First-principles data

Crystal, Case, Method, Remark, Result
(101) surface of α-cristobalite SiO2 with 4.9 Q³ silanols/nm², "band of the O-H stretch of weakly hydrogen-bonded OH bonded to Si (4 modes per cell), 1.6 nm² per periodic cell", r²SCAN+rVV10, such values missed their lab check in r2SCAN+rVV10, harmonic freq. (intensity-weighted avg.) 3692 1/cm; harmonic vibrational frequency upon H-to-D isotopic substitution 2690 1/cm
H-passivated Si(100)-2×1 surface made up of H–Si–Si–H dimers, "gain peak (mostly the Si-H stretch of SiH bonded to three Si) in the infrared difference spectrum (after less before, reacting groups only, field normal to the surface, 20 cm-1 line width) of the step Si-H* + RuCp2 → Si-Ru(C5H5)* + CpH, 1.2 nm² per periodic cell", r²SCAN+rVV10, the product may have lower forms, harmonic frequency ω 2136 1/cm
m-zirconium(IV) oxide, "C-for-O substitution complexed with a C-for-O substitution, charge 0, at a 4-fold site of O and a 3-fold site of O, C1 symmetry, local vibrational mode: the only one, mainly a stretch of C-C", PBEsol at r²SCAN's lattice, "its lab check passed, but had no case like this", harmonic frequency ω 1348 1/cm
(10-10) face of AlN whose topmost Al atoms each carry one NH2 and whose topmost N atoms each carry one H, "band of the Mo-O stretch of O bonded to Mo (mixed with the bend of NH bonded to Al and Mo; the higher in wavenumber of 2 such; one mode per cell) at the reacting site after the step N-H* + MoO2Cl2 → N-MoO2Cl* + HCl, 0.9 nm² per periodic cell", PBEsol, the product may have lower forms, harmonic frequency ω 962 1/cm